1. Th<sub>2</sub>Pd(2 1 1) (I4/mcm, #140): r²SCAN work function 3.4 eV
2. SnB4S7 (Pmn21): an optimally tuned hybrid with spin-orbit coupling calculated electronic band gap 3.3 eV